Simulation summary

With r2SCAN meta-GGA, we obtain for tetragonal TaRu(112) a vacuum work function of 4.18 eV.